First-principles data

Mg2GaAl3O8 (R3m) was studied in r2SCAN meta-GGA, where its calculated bandgap energy equals 4.29 eV.